Calculated properties

## amorphous oxide of In and Ga in the atomic ratio 2:1, O atom (bonded to 4 In; 2.37 Å from the defect) at interstitial H (charge +1; as a hydroxyl; nearest metals In at 2.5 Å, Ga at 2.6 Å, In at 2.6 Å, Ga at 2.8 Å and In at 2.8 Å)
r2SCAN meta-GGA results
remark: such values missed their lab check; a learned potential made the glass; the sign means little, as η is near 1
electric quadrupole coupling constant C_Q of the O-17 nucleus: -2.17 MHz
quadrupole asymmetry parameter η: 0.98

## loss of H⁺ and H2O from [Sn(NH3)(H2O)4]²⁺ to give [Sn(NH3)(OH)(H2O)2]⁺ in aqueous solution
ωB97M-V/SMD//B3LYP-D4 with 12 explicit outer waters plus a DLPNO-CCSD(T) correction found without them results
remark: the same calculation in ωB97M-V/SMD missed its lab check; the method's mean absolute error on like measurements is 1.9 log units
acid ionization constant (pK_a) at 25 °C: 0.6

## CW2 (No. 162), Re diffusing by the vacancy mechanism, substituting for W, as a complex with a vacant W site
r2SCAN meta-GGA results
remark: this method missed its lab check
diffusion activation energy at constant vacancy concentration: 2.50 eV

## amorphous oxide of Ga and Zn in the atomic ratio 1:5, O atom (bonded to 4 Zn; 3.04 Å from the defect) at interstitial H (charge -1; as H on metal; nearest metals Zn at 1.6 Å, Zn at 1.7 Å, Zn at 2.4 Å, Zn at 2.4 Å and Zn at 3.0 Å)
HSE06 on r2SCAN geometries results
remark: such values missed their lab check; a learned potential made the glass; usually not the lowest form at this charge
electric quadrupole coupling constant C_Q of the O-17 nucleus: -3.22 MHz

## hexagonal La2O3 (P-3m1), Hf on La's site next to a vacancy of O, in its lowest form at each charge
r2SCAN meta-GGA results
remark: its two charges lie on unlike sites or axes; not checked against measurements
double donor level (2+/+) above Ev: 3.61 eV
pressure coefficient of the (+2/+1) transition level relative to the valence band maximum: 28 meV/GPa
d(EC − ET)/dp, +2/+1 level: -26 meV/GPa

## gaseous VCpF⁻, quintet, anion of: (cyclopentadienyl)fluorovanadium
ωB97X-D3(BJ) results
remark: a ground state's spin is unsure; the ion is at best metastable
zero point energy (ZPE): 2.308 eV

## adsorbed Au monomer on fully Cl-capped Si(111) (one Cl per topmost Si)
transition-state theory on r2SCAN+rVV10 results
remark: this method missed its lab check on barriers; the adatom is metastable, as it's lower once it enters or rearranges the surface; may depend on the cell and k-mesh
rate constant k_hop(25 °C) per path, easiest direction: 8.1e+08 s⁻¹
rate constant k_hop(100 °C) per path, easiest direction: 3.2e+09 s⁻¹
rate constant k_hop(250 °C) per path, easiest direction: 1.6e+10 s⁻¹
rate constant k_hop(400 °C) per path, easiest direction: 3.8e+10 s⁻¹

## 2H-MoS2 (No. 194), Ti–N complex (Ti_Mo–N_S), 2H polytype, at the measured lattice, charge -1, Cs symmetry, local vibrational mode: the 3rd highest of 5
HSE06 hybrid DFT results
harmonic wavenumber ν̃: 512 1/cm

## perovskite (BaZrO3)_8 containing 1 Zr-site Ta and 1 O-site N, most stable configuration found, fully relaxed, P4 symmetry, pseudocubic a ≤ b ≤ c, clamped single-domain values at 0 K
DFT (PBEsol) results
remark: not checked against measurements
b-axis relative permittivity between −1 and +1 MV/cm: 63.9
b-axis polarisation at 1 MV/cm relative to zero field: 5.57 μC/cm²
energy stored per unit volume in a 1 MV/cm field parallel to b: 2.76 J/cm³

## the reaction MoO2Br2* + Si* → MoO2Br* + SiBr* on Si-terminated tetragonal MoSi2(112) precovered with 16.9 Si per nm², 1.24 nm² cell
r2SCAN+rVV10//rev-vdW-DF2 results
remark: the same calculation in rev-vdW-DF2 missed its lab check on clean surfaces' barriers; the layer has a lower arrangement that the search missed; the surface itself rearranges; the clean surface was searched harder than the layer
transition-state energy relative to that on the clean surface, both referenced to the gas phase: 0.46 eV

## periclase (MgO), B–Al complex (B_Mg–Al_Mg), charge +1, spin 1/2, about Cs symmetry, nucleus: O with 5 Mg at 1.96 to 2.05 Å, 2.76 Å from the atom with the most spin
PBEsol on HSE06 geometries results
a_iso(¹⁷O): -45.4 MHz
¹⁷O anisotropic HFCC A_aniso (A∥ = A_iso + 2A_aniso): -4.03 MHz
¹⁷O quadrupole coupling constant: 1.26 MHz
N↑ − N↓ in the atom's Voronoi cell: 0.038 electrons

## adsorbate-free Ir(111), band of the C-H stretch of CH3 bonded to N (the lower in wavenumber of 2 such; 3 modes per cell) at the reacting site after the step Hf(NMe2)4 → Hf(NMe2)3* + NMe2*, computational cell 1.0 nm² in area
r2SCAN+rVV10 results
remark: the product may have lower forms
average bond length for the stretching mode: 1.103 angstrom
Cartesian spring constant between the bonded atoms along the internuclear axis: 26.6 eV/Å²

## zincblende BP, Gd dopant on a B site (Gd_B)
HSE06 hybrid DFT results
remark: not converged with the cell's size
emission FWHM at 300 K for electron capture in charge state +1: 0.23 eV

## Si2Zr (No. 63), Bi dopant on a Zr site (Bi_Zr)
PBEsol on r2SCAN geometries results
remark: not checked against measurements
defect formation energy of dissolved Bi, chemical potentials fixed by bulk Bi and bulk Zr: 5.72 eV

## a shorted capacitor of polar (Pca21) Hf0.5Zr0.5O2 (111) between Ir(111) electrodes, 6 cation planes thick, ordered alloy, fcc Ir strained to fit the film, abrupt single-domain model, polarization counted from cubic fluorite, with 1/2 O removed and 1/2 N added for each outermost cation at its top interface
PBEsol with a finer k-mesh on r2SCAN+rVV10 geometries results
remark: not checked against measurements
energy difference between polarization states (up minus down): 0.03 J m-2

## bare Cu(110) substrate, ordered monolayer of the carboxylic acid C9H18O2 (R-COOH → RCOO* + ½ H2, R = octyl), surface density 4.46 molecules per nm², 2 in each cell
r2SCAN+rVV10 on rev-vdW-DF2 geometries results
remark: not checked against measurements
φ (uncoated substrate): 4.55 eV

## amorphous phase of In-Ga-Zn-O with 5:1:6 cation stoichiometry, O atom (bonded to 2 In and 1 Zn; 3.27 Å from the defect) at interstitial H (charge -1; as a hydroxyl; nearest metals Zn at 2.4 Å, Zn at 2.4 Å, In at 2.6 Å, In at 2.7 Å and Ga at 3.1 Å)
r2SCAN meta-GGA results
remark: not checked against measurements; a learned potential made the glass; it may ionize in a larger cell; metals trap two of the electrons, and in HSE06 such forms are almost never as stable as charge +1; without the cell's charged background, about 0.2 eV higher per unit of positive charge; with the core hole its sign may differ
initial-state contribution to the O 1s binding energy shift from the average over O atoms in the defect-free film: -0.20 eV
defect-induced initial-state shift in the O 1s binding energy of the same atom: -0.15 eV

## fcc-Rh(111)/melt-quenched-Ta2N/fcc-Rh(111) stack with a barrier of about 10 Å, mean of 3 small samples, listed from the bottom up, close-packed rows parallel, the two leads aligned
r2SCAN meta-GGA results
remark: this method missed its lab check; a learned potential made the glass; the film has at least partly crystallized; it has moments that may be an artifact
unrelaxed work of separation at the weakest rigid cut: 3.45 J m-2
relaxed work of separation at the weakest rigid cut: 3.07 J m-2

## aqueous process that converts HCl + Ga(OH)2(NHGaF2(H2O))(H2O) to Ga(OH)2(NH2)(H2O) + GaF2Cl(H2O), 1 M in pure H2O, no dissociation, no explicit solvent waters
DLPNO-CCSD(T)/CBS//B3LYP-D4 plus ωB97M-V/SMD solvation results
remark: checked against only a few measurements
free-energy change ΔG from reactants to products at 25 °C: -62.0 kJ mol⁻¹

## the reaction Ni(iPr-amd)2* → Ni(CH3CH(CH3)NC(CH2)NCH(CH3)CH3)(iPr-amd)* + H* on Ni/Si-terminated NiSi(111) precovered with 0.6 iPr-amd per nm², 1.54 nm² cell, iPr-amd: N,N'-diisopropylacetamidinate
harmonic transition-state theory on r2SCAN+rVV10//rev-vdW-DF2 results
remark: the same calculation in rev-vdW-DF2 missed its lab check on clean surfaces' barriers; the surface itself rearranges; may be too fast, as any rise to the separated fragments isn't counted
log10 of the forward rate constant in s⁻¹ at 200 °C: 1.4
log10 of the forward rate constant in s⁻¹ at 300 °C: 3.5
log10 of the forward rate constant in s⁻¹ at 400 °C: 5.0

## AlCV2 (No. 194), interstitial Ag atom (Ag_i)
r2SCAN meta-GGA results
remark: not checked against measurements
heat of solution of Ag from bulk silver: 3.97 eV

## α-cristobalite SiO2(101) surface with 4.9 single silanol groups per nm², band of the bend of CH bonded to two O (mixed with the antisymmetric O-C stretch of CH bonded to two O; the higher in wavenumber of 2 such; one mode per cell) at the reacting site after the step O-Ru(C5H5)* + HCOOH → O-Ru(O2CH)* + CpH (earlier: RuCp2 binds at O-H and loses Cp as CpH), computational cell 1.6 nm² in area
r2SCAN+rVV10 results
remark: not checked against measurements; the product may have lower forms
infrared intensity I⊥ (per cell, field perpendicular to the surface plane): 0.1 km/mol

## β-Si3N4(0001) (NH2: 6.0 nm⁻², NH: 6.0 nm⁻²), band of the antisymmetric C-H stretch of CH3 bonded to N (mixed with the antisymmetric C-H stretch of CH3 bonded to C; the higher in wavenumber of 2 such; 2 modes per cell) at the reacting site after the step N-H* + Mo(NtBu)2(NMe2)2 → N-Mo(NtBu)2(NMe2)* + HNMe2, computational cell 1.5 nm² in area
DFT (PBEsol) results
remark: not checked against measurements; the product may have lower forms; rough, from few k-points
IR intensity per cell summed over both in-plane directions: 25 km/mol

## a bilayer of GaSe-type In2SeTe (Se-In-In-Te from the bottom) on GaSe-type In2SeTe (Te-In-In-Se from the bottom) sliding from AbbA BaaB to AbbA CbbC stacking, sites lettered from the bottom, anions in capitals
DFT-LDA results
remark: not checked against measurements; the LDA lacks long-range dispersion
interlayer binding energy (in AbbA CbbC stacking): 12.09 meV/Å²